DFT results

| crystal | space group | case | method | remark | result |
|---|---|---|---|---|---|
| NbVWSi6 | Fmm2 | - | r2SCAN-L | - | computed band-gap energy 0.00 eV |
| half-Heusler YNiBi | - | at 2 GPa | r2SCAN | - | CBM effective mass 0.70 m_e |
| GaCl$_{2}$I | P$\bar{1}$ | at 1 GPa | rVV10 | without LO-TO splitting | top zone-centre optical mode 388 1/cm |
| LaTaNbCu2 | I-4m2 | - | PET-OMAD-S (machine-learned potential) | without LO-TO splitting | top zone-centre optical mode 209 1/cm |